With optB88-vdW//rev-vdW-DF2, we obtain for the reaction Ru(CO)2* → Ru(CO)* + CO* on Ru(0001) precovered with 11.8 O per nm² (1.02 nm² cell) (remark: the same calculation in rev-vdW-DF2 missed its lab check on clean surfaces' barriers; the barrier may be too high, as the path starts above the reactants' lowest state; the saddle has no imaginary mode on a rigid slab; the barrier may be too low, as DFT didn't follow the whole path) a barrier height from the adsorbed reactant to the transition state of 0.88 eV, an E_a,rev (from separately adsorbed products) of 1.04 eV and a change in apparent activation energy relative to the clean surface, both measured from the gas phase of 1.69 eV.
Calculations on the reaction Mo((CH3)3CN)2* → Mo(CH3C(CH2)(CH3)N)((CH3)3CN)* + H* on Si-terminated tetragonal MoSi2(112) with r2SCAN+rVV10//rev-vdW-DF2 (remark: the same calculation in rev-vdW-DF2 missed its lab check) yield a barrier height from the adsorbed reactant to the transition state of 1.89 eV.
With RPBE//rev-vdW-DF2, we obtain for the reaction Ti(cyclo[CCHCHCHCH])(CH3)2(Cp)* → Ti(CH3)2(Cp)* + cyclo[CCHCHCHCH]* on Al-terminated Al3Ti(110) (remark: the barrier may be too low, as DFT didn't follow the whole path) a barrier height from the adsorbed reactant to the transition state of 1.07 eV.
With rev-vdW-DF2, we obtain for the elementary step SiHCl* → SiH* + Cl* on the Si-terminated (210) surface of HfSi (cell with b < c < a) (remark: this method missed its lab check) a barrier height from the adsorbed reactant to the transition state of 0.04 eV.
With optB88-vdW//rev-vdW-DF2, we obtain for the reaction W(OH)F4* → WOF4* + H* on W(110) (remark: the same calculation in rev-vdW-DF2 missed its lab check) a barrier height from the adsorbed reactant to the transition state of 0.73 eV.
Calculations on the reaction BHOC(CF3)(CHC(CF3)(O))* → BOC(CF3)(CHC(CF3)(O))* + H* on Ir(211) with optB88-vdW//rev-vdW-DF2 (remark: the same calculation in rev-vdW-DF2 missed its lab check) yield a barrier height from the adsorbed reactant to the transition state of 0.56 eV.
With RPBE//rev-vdW-DF2, we obtain for CH2CHCH2(ads) → CH2CHCH(ads) + H(ads) on the Rh(211) surface a barrier height from the adsorbed reactant to the transition state of 0.85 eV.
Calculations on the reaction H2* → 2 H* on Al/Ni-terminated NiAl(110) precovered with 7.5 Cl per nm² (0.94 nm² surface supercell) with optB88-vdW//rev-vdW-DF2 (remark: the same calculation in rev-vdW-DF2 missed its lab check on clean surfaces' barriers) yield a barrier height from the adsorbed reactant to the transition state of 0.12 eV, an E_a,rev (from separately adsorbed products) of 0.61 eV and a transition-state energy referenced to the vapor-phase reactant of 0.00 eV.
With RPBE//rev-vdW-DF2, we obtain for CH3CH2CH3* ⟶ CH3CH2CH2* + H* at the Al-terminated (110) facet of γ-phase TiAl (remark: the reactant is unbound in this method, so this means little) a barrier height from the adsorbed reactant to the transition state of 1.74 eV.
Calculations on the reaction Sc(cyclo[CCHCHCHCH])CpCl* → ScCpCl* + cyclo[CCHCHCHCH]* on Al/Sc-terminated Al3Sc(111) with optB88-vdW//rev-vdW-DF2 (remark: the same calculation in rev-vdW-DF2 missed its lab check) yield a barrier height from the adsorbed reactant to the transition state of 0.65 eV.
With r2SCAN+rVV10//rev-vdW-DF2, we obtain for BH2OH(ads) → BHOH(ads) + H(ads) on the Mo(321) surface (remark: the same calculation in rev-vdW-DF2 missed its lab check) a barrier height from the adsorbed reactant to the transition state of 0.20 eV and a transition-state energy referenced to the vapor-phase reactant of -2.16 eV.
Calculations on Al(CH2CHCH2)(C2H5)2(ads) → Al(C2H5)2(ads) + CH2CHCH2(ads) on mixed-terminated (Al/Co) CoAl(110) with RPBE//rev-vdW-DF2 (remark: a bond is so stretched that an adsorbate may be little more than its pieces; the saddle has no imaginary mode on a rigid slab) yield a barrier height from the adsorbed reactant to the transition state of 0.14 eV.
With rev-vdW-DF2, we obtain for surface decomposition of CH3CH2CH2* to CH3CH2CH* + H* on the Al termination of RuAl(100) (remark: this method missed its lab check) a barrier height from the adsorbed reactant to the transition state of 1.82 eV.
With RPBE//rev-vdW-DF2, we obtain for the elementary step CH3OH* + * → CH3* + OH* on Ni(111) a barrier height from the adsorbed reactant to the transition state of 1.83 eV and a transition-state energy referenced to the vapor-phase reactant of 1.83 eV.
With RPBE//rev-vdW-DF2, we obtain for Si2H6* decomposition to 2 SiH3* over silicon-terminated TiSi(210) (axis convention b < c < a) (remark: an adsorbate has partly split) a barrier height from the adsorbed reactant to the transition state of 0.53 eV.
With optB88-vdW//rev-vdW-DF2, we obtain for bond scission in adsorbed SiI2 yielding SiI* + I* on the Ni/Si termination of NiSi(010) (Miller indices for b < a < c) (remark: the same calculation in rev-vdW-DF2 missed its lab check) a barrier height from the adsorbed reactant to the transition state of 0.22 eV and a transition-state energy referenced to the vapor-phase reactant of -2.82 eV.
With optB88-vdW//rev-vdW-DF2, we obtain for the reaction WO(OH)* → WO2* + H* on Si-terminated tetragonal WSi2(112) (remark: the same calculation in rev-vdW-DF2 missed its lab check) a barrier height from the adsorbed reactant to the transition state of 0.86 eV.
Calculations on the reaction SiClF2* → SiF2* + Cl* on Si-terminated PtSi(011) (axes b < a < c) with RPBE//rev-vdW-DF2 yield a barrier height from the adsorbed reactant to the transition state of 0.67 eV.
Calculations on SiH2Cl* ⟶ SiHCl* + H* at the Si-terminated (011) facet of IrSi (lattice constants b < a < c) with rev-vdW-DF2 (remark: this method missed its lab check) yield a barrier height from the adsorbed reactant to the transition state of 0.25 eV.
Calculations on the fragmentation of adsorbed SiFN(CH3)2 into N(CH3)2 and SiF adspecies on Si-terminated CoSi2(111) with optB88-vdW//rev-vdW-DF2 (remark: the same calculation in rev-vdW-DF2 missed its lab check) yield a barrier height from the adsorbed reactant to the transition state of 0.57 eV.
Calculations on the TaN(10-11) surface reaction Ta(NH2)* → Ta(NH)* + H* (ε phase, N-terminated slab) with optB88-vdW//rev-vdW-DF2 (remark: the same calculation in rev-vdW-DF2 missed its lab check) yield a barrier height from the adsorbed reactant to the transition state of 0.96 eV.
Calculations on the reaction AlH2(acac)* → AlH(acac)* + H* on Al/Ir-terminated IrAl(110) (acac: acetylacetonate) with r2SCAN+rVV10//rev-vdW-DF2 (remark: the same calculation in rev-vdW-DF2 missed its lab check; a bond is so stretched that an adsorbate may be little more than its pieces) yield a barrier height from the adsorbed reactant to the transition state of 0.18 eV.
Calculations on the reaction SiI4* → SiI3* + I* on Si-terminated C54-TiSi2(111) with RPBE//rev-vdW-DF2 (remark: the saddle is mainly another motion than the bond's breaking; the reactant is unbound in this method, so this means little) yield a barrier height from the adsorbed reactant to the transition state of 0.22 eV.
Calculations on the process MoO2(NH2)Cl2(a) → MoO2(HCl)(NH)Cl(a) on a β-Mo2N(001) slab terminated by Mo/N with r2SCAN+rVV10//rev-vdW-DF2 (remark: the same calculation in rev-vdW-DF2 missed its lab check) yield a barrier height from the adsorbed reactant to the transition state of 1.54 eV.